| crystal | space group | case | method | remark | result |
|---|---|---|---|---|---|
| Ta(CO)* dissociation to Ta* + CO* over Al-terminated Al3Ta(110) | - | - | harmonic transition-state theory on r2SCAN+rVV10//rev-vdW-DF2 | the same calculation in rev-vdW-DF2 missed its lab check on barriers | lg(k_fwd/s⁻¹) at 200 °C -5.3; lg(k_fwd/s⁻¹) at 300 °C -1.9; lg(k_fwd/s⁻¹) at 400 °C 0.5; log10(k_rev/s⁻¹) at 300 °C, per site at unit coverages 9.8 |
| F dopant at the O site of amorphous In-Zn-O with cation ratio In:Zn = 1:1 | - | at E_F = E_CBM, against ½F2 and ½O2 | HSE06 (relaxed in HSE06) | a learned potential made the glass; not checked against measurements; the sites that gave a value needn't be typical; some sites trap no further electrons; some of its traps are shallow in r2SCAN, and may ionise in a larger cell | std. dev. of formation energy over sites, q = -1 1.17 eV |
| amorphous SiO2 with 4.1 OH per nm² | - | reaction O-H* + AlMe2(OiPr) → O-AlMe2* + iPrOH (AlMe2(OiPr) = isopropoxodimethylaluminium) at a full inhibitor layer of bis(dimethylamino)dimethylsilane (bound by SiMe2(NMe2)2 + H* → SiC4H12N* + C2H7N; 2.1 per nm²), 1.45 nm² cell | ωB97M-V//r2SCAN+rVV10 | not checked against measurements; one patch of a glass that a learned potential made; the slab has a lower form; the top may be a constrained point on the way into the layer | ΔE_TS (vs. separated reactants) -0.89 eV |
| the aqueous cleavage of the Ge-Ge bond of GeH2F-GeH3 (a cluster model of germanium) by OH⁻ | - | 3 further explicit waters, etchant at 1 mol/L, associative path | LC-ωPBE-D3(BJ)/SMD//B3LYP-D4 | this method missed its lab check; no saddle was found, so a constrained structure stands in for it | ΔG(TS2, Ge–Ge cleavage) vs. separated reactants at 25 °C 88.7 kJ/mol |
| an O vacancy near the interface of amorphous SiO2 on amorphous InGaZnO4 (model 2) | - | 5.2 Å into the amorphous InGaZnO4 from interface 1, at a site bonded to 1 Ga + 1 In + 2 Zn | HSE | one site in one model; this method missed its lab check | A_iso(69Ga) of the atom with the highest spin population, q = +1 1059.0 MHz |
| CuAl2 | I4/mcm | Re on Cu's site | r²SCAN | not checked against measurements | ΔE_f relative to the most stable Re site (Cu-rich limit set by E_f = 0 for a native defect) 0.11 eV; ΔE_f relative to the most stable Re site (Al-rich limit set by E_f = 0 for a native defect) 0.00 eV; defect formation energy relative to the lowest-energy Re site, with chemical potentials halfway between their extremes 0.00 eV |
| bare InP (110) substrate | - | surface In atom (bonded to 3 P, and to Br of the adsorbate; 0.2 Å below the adsorbate-free surface's top heavy atom) beside reacted HBr (split into Br (on In) and H (on P)), θ = 0.68 nm⁻² | r2SCAN on r2SCAN+rVV10 geometries | other products may be lower | In Bader charge (ground state) 1.02 e; Q_Bader of In (final state, incl. core-hole charge) 1.18 e |
| gas-phase reaction CH3C(O)OH + Si(OH)(OSiH3)3 → H2O + Si(OSiH3)3(OC(O)(CH3)) | - | second reactant: a molecular model of a lone silanol; surface modeled: silica | ωB97M-V//ωB97X-D3(BJ) | - | Eckart-barrier tunneling enhancement factor at the highest saddle point at 100 °C 1; Eckart-barrier tunneling enhancement factor at the highest saddle point at 200 °C 1; Eckart-barrier tunneling enhancement factor at the highest saddle point at 300 °C 1; Eckart-barrier tunneling enhancement factor at the highest saddle point at 400 °C 1 |
| zinc-blende Si0.5Ge0.5 | - | interstitial C, ordered phase of the alloy, net charge -1, Cs point symmetry | HSE06 at r2SCAN's lattice | - | average C–Si bond length (2 bonds of the defect C, 64-site supercell, single k-point) 1.774 angstrom |
| Pca2₁ ZrO2 with 6.25% K on cation sites, compensated by vacancies on 4.69% of O sites | - | unstressed, disorder represented by a single Zr30K2O61 quasirandom cell | DFT-LDA | not checked against measurements; a more distorted form of the stress-free polar phase is lower | ε_∞ (mean) 5.30 |
| the intermediate in the aqueous oxidation of the Si-Ge bond of SiH2(OH)-Ge(SiH3)3 (a cluster model of SiGe) by peracetic acid | - | 3 further explicit waters, etchant at 1 mol/L, multistep oxidation; at this point: adduct | ωB97M-V/SMD//B3LYP-D4 | - | Wiberg bond index of the Si–Ge bond to the leaving group 0.81; IAO charge on the central Si atom 1.01 e; leaving Ge atom charge (IAO) -0.35 e |
| substrate-free 1L 2H-WSe2 with one Au adatom | - | - | HSE | such values missed their lab check | transition level ε(+/0) measured from the VBM 0.17 eV; donor ionization energy (+/0) 1.91 eV; charge-state transition energy E(+1/0) on the absolute vacuum scale -5.31 eV; acceptor ionization energy (0/-) 1.70 eV; transition level ε(0/-) measured down from the CBM 0.38 eV; charge-state transition energy E(0/-1) on the absolute vacuum scale -3.77 eV |
| ZnGaInO4 | P2/m | defect pair of substitutional Al on the Zn site and substitutional N on the O site, cation-ordered structure, lowest-energy configuration for each charge state | r²SCAN | the supercell may bias an open shell's anisotropy; not checked against measurements | strain derivative of the defect formation energy, dE_f/dε, for biaxial tension in the (001) plane, q = +1, E_F at the VBM 99 meV/%; formation energy strain slope, uniaxial tension ∥ [100], q = +1, E_F − E_VBM = 0 27 meV/% |
| amorphous Al2O3 with 7.2 OH per nm² | - | reaction MoCl5 → MoCl4* + Cl* at a full inhibitor layer of methanethiol (bound by MeSH + OH* → CH3S* + H2O; 4.5 per nm²), 1.11 nm² cell | HSE06-D3(BJ)//r2SCAN+rVV10 | not checked against measurements; in the adsorbed product the ligand only bridges to the surface; one patch of a glass that a learned potential made; the slab has a lower form | ΔE, separated reactants → adsorbed products -0.12 eV |
| the gas-phase reaction YCp3(C2H4) → YCp3 + C2H4 | - | - | CCSD(T)//PBE0-D3(BJ) | not checked against measurements | BDE at 298 K 17.9 kJ/mol |
| adsorbate-free TiN(100) versus a-Si3N4 with coverages of 4.3 NH2 nm⁻² and 4.3 NH nm⁻² | - | initial uptake of (benzene)(1,3-cyclohexadiene)ruthenium after the inhibitor bis(dimethylamino)dimethylsilane (100 Pa; a full layer wherever it stays), precursor pressure of 10 Pa | transition-state theory on r2SCAN+rVV10 (no better than guessing on published processes) | this method missed its lab check on sticking probabilities; first steps on ideal surfaces, not a film's selectivity; one patch of a glass that a learned potential made; the limits are for a further step that takes 1 s or no time; the slab has a lower form; this approach missed its lab check on selectivity; uptake on Si3N4 may be too low; uptake on TiN(100) is rough | lower bound on log₁₀(r_TiN(100)/r_Si3N4) at 150 °C -1.8; lower bound on log₁₀(r_TiN(100)/r_Si3N4) at 250 °C -1.5; lower bound on log₁₀(r_TiN(100)/r_Si3N4) at 350 °C 12.2; log10(r_TiN(100)/r_Si3N4) upper bound (150 °C) 2.9; log10(r_TiN(100)/r_Si3N4) upper bound (250 °C) 5.0; log10(r_TiN(100)/r_Si3N4) upper bound (350 °C) 19.8 |
| TaN | P-6m2 | B trapped at a vacancy of N, B next to 6 Ta | r²SCAN | rough, from a coarse k-mesh | relaxation volume 3.8 Å3 |
| neutral K atom interacting with a neutral Zr atom in vacuum | - | lowest-energy state found, with respect to the isolated atoms | scalar-relativistic ωB97M-V | not checked against measurements | E_int at R = 0.25 Å 8208.2 eV; E_int at R = 0.3 Å 5404.7 eV; E_int at R = 0.35 Å 3772.7 eV; E_int at R = 0.4 Å 2636.0 eV; E_int at R = 0.45 Å 1873.7 eV; E_int at R = 0.5 Å 1375.8 eV |
| reaction Ir(cod)(Cp)* → Ir(cyclo[CCHCHCHCH])(cod)* + H* on Ir(111) | - | cod: 1,5-cyclooctadiene | harmonic transition-state theory on optB88-vdW//rev-vdW-DF2 | the same calculation in rev-vdW-DF2 missed its lab check on barriers; the barrier may be too low, as DFT didn't follow the whole path | lg(k_fwd/s⁻¹) at 200 °C 12.8; lg(k_fwd/s⁻¹) at 300 °C 12.8; lg(k_fwd/s⁻¹) at 400 °C 12.8; log10(k_rev/s⁻¹) at 300 °C, per site at unit coverages -10.1; log10 of the reactive uptake coefficient per gas-surface collision at T = 300 °C 0.0 |
| aqueous conversion of [W(OH)5(H2O)]⁻ (distorted octahedral, triplet) to [W(OH)5]⁻ (trigonal bipyramidal, triplet) | - | H₂O(l) used to balance the equation | PBE0-D3(BJ)/SMD//B3LYP-D4 with no outer waters | not checked against measurements | ΔG° at 25 °C -10.6 kJ/mol |
| Li2AgSn | F-43m | - | r²SCAN | not checked against measurements | areal ballistic conductance for transport normal to the (001) plane 0.613 ×10¹⁵ S/m²; areal ballistic conductance for transport normal to the (110) plane 0.611 ×10¹⁵ S/m²; areal ballistic conductance for transport normal to the (111) plane 0.625 ×10¹⁵ S/m²; direction-averaged specific Sharvin conductance 0.616 ×10¹⁵ S/m² |
| CH3OH* → CH2OH* + H* on the Si-terminated NbSi2(10-12) surface | - | - | rev-vdW-DF2 | this method missed its lab check | intrinsic activation energy of the surface step, from the adsorbed reactant 1.26 eV; transition-state energy referenced to the vapour-phase reactant 0.65 eV |
| SiF4 on freestanding 1L-MoS2 | - | adsorbed without dissociation, 0.72/nm² | r2SCAN+rVV10 | - | surface distortion energy 0.00 eV; molecular deformation energy on adsorption 0.00 eV; interaction energy (E_int) of the distorted fragments, adsorbate and surface -0.25 eV; nonlocal correlation contribution to the adsorption energy (dispersion) -0.17 eV; zero-point energy change upon adsorption (ΔZPE) 0.01 eV; highest adsorbate harmonic frequency 1018 1/cm |
| Ge(110) with H termination away from the reaction site | - | reaction SiHCl3(g) → SiCl3* + H* (dissociative adsorption) at two bonded surface atoms (bare Ge and bare Ge), 1.36 nm² supercell | r2SCAN+rVV10 | - | zero-point correction to E_a from the adsorbed state -0.04 eV; ZPE correction to the apparent activation barrier, measured from the separated reactants -0.03 eV; ZPE(adsorbed state before reaction) − ZPE(separated reactants) 0.01 eV; change in the product's energy relative to the separated reactants on including ZPE 0.01 eV |